[r²SCAN] InNb(PO4)2(SO4) (Cc): VB1–VB2 splitting = 0.00 eV
[r²SCAN] ZrAgAuZn (F-43m), Mössbauer hyperfine parameters of 197Au: QS(Au) = 0.00 mm/s
[r2SCAN+rVV10] KNaBeCl4 (P21/m): density of states effective mass for electrons = 0.43 m_e, CB effective density of states at room temperature = 7.1e+18 cm^-3, E_CB2 − E_CB1 = 1.34 eV, effective mass (holes) = 3.2 m_e, effective hole mass for density of states calculations = 4.3 m_e, effective valence band density of states (300 K) = 2.2e+20 cm^-3
[r²SCAN] Cr2Co3Ni3 (Pmmm): bare Drude plasma energy = 3.79 eV, smallest principal value of unscreened ħω_p = 3.47 eV, lowest plasmon energy = 11.53 eV, localised surface plasmon Q factor (−ε1/ε2) for 633 nm light = 0.11, fraction of incident sunlight absorbed by an opaque specimen = 33 %, visible light transmittance of a 10 nm film = 9 %
[r2SCAN+rVV10] Ba5Bi2P (C2/c): partial DOS of Ba 5d states at EF per eV and Ba atom = 0.087, partial DOS of Bi 6s states at EF per eV and Bi atom = 0.003, partial DOS of Bi 6p states at EF per eV and Bi atom = 0.032, partial DOS of P 3p states at EF per eV and P atom = 0.023
[r²SCAN] Y3PdPt2InSn2 (Amm2): number of electrons in occupied 5s states per In atom = 1.1, barycentre of the filled part of the In 5s band referenced to the Fermi energy = -6.04 eV, number of electrons in occupied 5p states per In atom = 2.3, barycentre of the filled part of the In 5p band referenced to the Fermi energy = -2.61 eV, number of electrons in occupied 5s states per Sn atom = 1.3, barycentre of the filled part of the Sn 5s band referenced to the Fermi energy = -7.93 eV
[r²SCAN] Ba2Ag3GaGe4 (P-4m2): density = 6.93 g/cc
[r²SCAN] V2Ni5Ir2 (P-1): absorption cross section per particle volume (C_abs/V) for a small sphere immersed in water, 400 to 700 nm = 7.9 μm²/μm³, absorption cross section per particle volume (C_abs/V) for a small sphere immersed in water, 700 to 1350 nm = 3.0 μm²/μm³
[r²SCAN] Cu2ZrF8 (I222): second-order elastic constant C44 = 39.3 GPa, second-order elastic constant C55 = 37.1 GPa, second-order elastic constant C66 = 26.7 GPa
[r²SCAN] Y4BSe2S (I-4m2): number of electrons in occupied 4d states per Y atom = 2.0, number of electrons in occupied 2p states per B atom = 2.6, barycentre of the filled part of the B 2p band referenced to the Fermi energy = -1.18 eV, number of electrons in occupied 4p states per Se atom = 4.6, barycentre of the filled part of the Se 4p band referenced to the Fermi energy = -4.76 eV, number of electrons in occupied 3p states per S atom = 4.7
[r²SCAN] V2Co2Pt (P4/mbm): Vzz(V) = 2.13 ×10²¹ V/m², quadrupole asymmetry parameter for vanadium = 0.89, V quadrupolar coupling magnitude = 2.68 MHz, frequency of the uppermost V NQR line = 0.526 MHz, Vzz(Co) = 5.30 ×10²¹ V/m², quadrupole asymmetry parameter for cobalt = 0.32
[r²SCAN] V3RhN (Pm-3m): position of the reflectivity dip = 550 nm, reflectance at the dip = 56 %
[r²SCAN] CaMg3Ga2 (Immm): (ρλ)_max (worst transport axis) = 31.0 ×10⁻¹⁶ Ω m²
[r2SCAN+rVV10] C23H16S (P-1): shortest C–H bond length = 1.08 Å, shortest C–C distance = 1.37 Å, shortest C–S bond length = 1.74 Å
[r²SCAN] Y2Pd3Au3 (R32): CIE 1976 lightness = 76, CIE a* = -1, colour coordinate b* = 5, C* value in CIELAB color space = 5
[r²SCAN] La4Ir3 (I-43d): optical reflectivity R at 450 nm = 58 %, optical reflectivity R at 550 nm = 50 %, optical reflectivity R at 633 nm = 50 %, optical reflectivity R at 650 nm = 51 %